Computed values

| Compound | Method | Remark | Result |
|---|---|---|---|
| BaTiO3–SrTiO3 heterointerface, coherently strained to (001)-oriented SrTiO3 | a dielectric-dependent hybrid with spin–orbit coupling | this method failed a lab check: barrier for electrons | electron barrier from the first layer into the second 0.174 eV |
| Al0.875Ga0.125As–AlAs0.875P0.125 heterointerface, coherently strained to (001)-oriented GaAs | HSE06 with spin–orbit coupling | - | electron barrier from the first layer into the second -0.120 eV; hole barrier from the first layer into the second 0.129 eV; computed first layer's gap 1.96 eV; computed second layer's gap 1.97 eV |